| Crystal | System | Method | Remark | Bader charge of Ru (ground state) [e] | Bader charge of Ru (with the core hole, counting its charge) [e] |
|---|---|---|---|---|---|
| O(2×2)/Ru(0001) surface with hcp-site O at 1/4 ML coverage | surface Ru atom (bonded to 9 Ru, and to Si of the adsorbate; 1.2 Å below the adsorbate-free surface's top heavy atom) beside reacted Si(nPr)Cl3 (split into C3H7ClSi (on O and Ru) and 2 × Cl (on Ru)), coverage 0.99 per nm² | r2SCAN on r2SCAN+rVV10 geometries | other products may be lower | -0.31 | -0.61 |